Task: estimate the PBEsol result for neutral V(O) (next to 3 In and 1 Mg) in CdIn4MgO8 (space group F-43m, #216) (28-atom cell, from the pure elements).
Answer: defect formation energy 4.29 eV

Q: What does PET-OMat-S (machine-learned potential) give for a neutral Hf-on-Al antisite (site 1 of 4) in Al4HfZrC5 (space group R3m) (33-atom cell, from the pure elements)?
A: The defect formation energy is -0.61 eV.

Q: What does PBEsol give for neutral V(Si) in GeMg2N4Si (space group I-4, #82) (40-atom cell, from the pure elements)?
A: The defect formation energy is 11.93 eV.

Q: What does PET-MAD-S 1.6 (machine-learned potential) give for a neutral C vacancy in Si4GeC3 (space group P-43m) (32-atom cell, from the pure elements)?
A: The defect formation energy is -0.12 eV.

Q: What does PET-OMat-S (machine-learned potential) give for neutral V(Nb) in CNbTi (space group P3m1, #156) (27-atom cell, from the pure elements)?
A: The defect formation energy is 4.20 eV.

Task: estimate the PBEsol+D3 result for neutral V(O) (site 5 of 6) in alpha-Bi2O5Se (space group Aem2, #39) (32-atom cell, from the pure elements) (remark: doubtful: it includes the strain energy of another functional's geometry).
Answer: defect formation energy 1.97 eV

Task: estimate the PET-OMat-S (machine-learned potential) result for neutral V(Ge) (site 2 of 6) in Ge6Si (space group C2/m, #12) (42-atom cell, Si-rich).
Answer: defect formation energy 2.39 eV

Task: estimate the PBEsol result for neutral V(N) (site 4 of 6) in AlInN6Y4 (space group P3m1, #156) (36-atom cell, from the pure elements).
Answer: defect formation energy 3.07 eV

Task: estimate the PBE+D3(BJ) result for neutral Li(i) in β-GaN (32-atom cell, N-rich) (remark: doubtful: it includes the strain energy of another functional's geometry).
Answer: defect formation energy 1.76 eV

Task: estimate the MACE-MPA-0 (machine-learned potential) result for neutral O(i) in GeO8Sn3 (space group Immm, #71) (24-atom cell, from the pure elements).
Answer: defect formation energy 2.31 eV

Task: estimate the SevenNet-0 (machine-learned potential) result for a neutral P-on-Ta antisite in TaNbP4 (space group Cm) (36-atom cell, from the pure elements).
Answer: defect formation energy 2.67 eV

Task: estimate the PBEsol result for neutral V(Sb) (next to 3 Sb and 3 Te) in BiGe2Sb3Te8 (space group Pm, #6) (28-atom cell, from the pure elements).
Answer: defect formation energy 0.83 eV